First-principles data

- rock-salt ZrN, neutral point defect V_N, 54-atom cell, N-rich: PBEsol formation energy 3.82 eV
- beta-Ge3N4 (P63/m), (0001) surface, 4.6 Å film: PBE (remark: doubtful: it includes the strain energy of another functional's geometry) surface energy 2.01 J/m2
- monoclinic InGa2AlP2As2 (Pm): PBE volume 23.5 Å³/atom
- orthorhombic ZnF2 (Pbcn): r2SCAN+rVV10 calculated widest gap near the Fermi level 4.358 eV, calculated gap between filled and empty levels 4.358 eV; vs experimental value: ZnF2 (P42/mnm): band gap = 7.0 eV
- rhombohedral InAlO3 (R3m), (11-20) facet, 6.5 Å film: WC electron affinity 4.90 eV
- gamma-Ba4Ta2O9 (P63/m), point defect Mo_Ta, 1 in 4: HSEsol calculated widest gap near the Fermi level 2.842 eV, calculated gap between filled and empty levels 1.678 eV, net spin moment of the cell 1 μB, largest spin moment on one atom 0.415 μB
- TaNbN (P4/nmm): PET-MAD-S 1.6 (machine-learned potential) elastic constant C44 107.6 GPa, Poisson's ratio (Hill average) 0.292, longitudinal speed of sound in a polycrystal 5.728 km/s, transverse speed of sound in a polycrystal 3.104 km/s, elastic Debye temperature 438.1 K
- CoCuAl (F-43m), (110) surface, 7.7 Å film: PBEsol work function 4.46 eV
- SiC2 (P-3m1): r2SCAN (remark: doubtful: it includes the strain energy of another functional's geometry) formation energy 0.35 eV/atom
- tetragonal Al5P2As3 (I-4m2), (100) facet, 5.9 Å film: HSE06 electron affinity 4.89 eV
- rhombohedral Sn2PbSi (R3m), (11-20) facet, 6.7 Å film: PET-OMat-S (machine-learned potential) surface energy 0.51 J/m2
- trigonal In2AlSbAs2 (P3m1), (11-20) facet, 8.7 Å film: r2SCAN electron affinity 3.89 eV
- tetragonal Hf2ZrSnO8 (I-42m): PBE mean electron effective mass 0.86 m_e
- monoclinic In2AlAs3 (Cm), neutral point defect Cu_i, 30-atom cell: PBE largest shift of a host atom 0.126 Å
- C54-TiSi2, (010) facet, 6.1 Å film: PBE density of states within about 0.2 eV of the Fermi level 0.590 states/eV per atom
- monoclinic GaAlAsSb (Pm), neutral point defect Al_Sb (site 2 of 2), 32-atom cell: PBEsol calculated gap between filled and empty levels 0.000 eV